First-principles data

When rhombohedral CsC2N3 [#146] (non-spin-polarized) is calculated with r²SCAN, the average volume per atom is 15.6 Å^3/atom.
We ran GGA-PBEsol on KBaPtSb [Ama2] and found that its average volume per atom is 30.0 Å^3/atom.
When stannite CuZn2InS4 [#121] is calculated with r²SCAN, the average volume per atom is 20.4 Å^3/atom.
When tetragonal RbScTa2O7 [#119] is calculated with r²SCAN, the average volume per atom is 13.1 Å^3/atom.
When cubic K2URuO6 [#225] is calculated with r²SCAN, the average volume per atom is 13.5 Å^3/atom.
We ran r²SCAN on tetragonal LiAgCoF6 [#102] and found that its average volume per atom is 11.9 Å^3/atom.
We ran r²SCAN on tetragonal Sc2Fe2Ir4B [#123] and found that its average volume per atom is 14.4 Å^3/atom.
When orthorhombic Y3Ru [#62] is calculated with r²SCAN, the average volume per atom is 26.9 Å^3/atom.